Calculated properties

α-cristobalite SiO2(101) with single silanols (one OH per surface Si) at 4.9 per nm², reaction O-Mo(NtBu)2(NMe2)* + H2O + H2O → O-Mo(NtBu)2(OH)* + HNMe2 + H2O (co-reactant's ligand exchange; following O-H* + Mo(NtBu)2(NMe2)2 → O-Mo(NtBu)2(NMe2)* + HNMe2; the grafted Mo is bonded to one O of the surface), surface supercell of 1.63 nm² / r2SCAN+rVV10 / lower bound on ν_imag at the transition state: 540 cm^-1